Calculated properties

When PdPtSe₂Te₂ [Pc] is calculated with SevenNet-0 (machine-learned potential), the arithmetic mean of the Voigt and Reuss shear moduli is 7.62 GPa, the polycrystalline Young's modulus (Hill) is 22.14 GPa, the VRH Poisson's ratio is 0.453, the longitudinal sound speed in the polycrystalline material is 3.166 km/s, the polycrystalline shear wave velocity is 0.933 km/s and the Debye temperature (elastic) is 112.0 K.

We ran MACE-MPA-0 (machine-learned potential) on Nb8Mo6FeNi [Fmmm] and found that its arithmetic mean of the Voigt and Reuss shear moduli is 76.17 GPa, its polycrystalline Young's modulus (Hill) is 205.7 GPa, its maximum zone-centre vibrational frequency of the computational cell is 243.9 cm^-1, its excess enthalpy over a mechanical mixture of Pmmm Nb₄Mo₃Fe and Pmmm Nb₄Mo₃Ni is -1.052 meV per atom, its VRH Poisson's ratio is 0.350 and its longitudinal sound speed in the polycrystalline material is 6.045 km/s.

We ran SevenNet-0 (machine-learned potential) on HgMg₂Se₂Te [Cmc2₁] and found that its arithmetic mean of the Voigt and Reuss shear moduli is 14.13 GPa, its polycrystalline Young's modulus (Hill) is 37.98 GPa, its VRH Poisson's ratio is 0.344, its longitudinal sound speed in the polycrystalline material is 3.482 km/s, its polycrystalline shear wave velocity is 1.700 km/s and its Debye temperature (elastic) is 182.4 K.

We ran SevenNet-0 (machine-learned potential) on BiGa₂O₈Sb [Cmmm] and found that its arithmetic mean of the Voigt and Reuss shear moduli is 71.32 GPa, its polycrystalline Young's modulus (Hill) is 184.6 GPa, its VRH Poisson's ratio is 0.294, its longitudinal sound speed in the polycrystalline material is 5.908 km/s, its polycrystalline shear wave velocity is 3.188 km/s and its Debye temperature (elastic) is 465.4 K.